## reduced-density amorphous InGaZnO4 (ρ = 4.75 g cm⁻³), Zn atom (neighbours O at 1.92, 1.97 and 2.01 Å; nearest metal In at 2.77 Å; 5.1 Å from the defect) at an O vacancy (charge +1; the missing O was bonded to 2 In, 1 Ga and 1 Zn; nearest metals Ga at 1.9 Å, Zn at 2.4 Å, In at 2.7 Å, In at 2.8 Å and Zn at 3.4 Å)
r2SCAN results
remark: a learned potential made the glass; this form is never the stable one in HSE06
local s spin magnetization inside the PAW sphere: 0.054 electrons
p contribution to the atom's net spin in its projector augmented-wave (PAW) sphere: 0.056 electrons
spin-up minus spin-down d occupation in the atom's PAW sphere: 0.009 electrons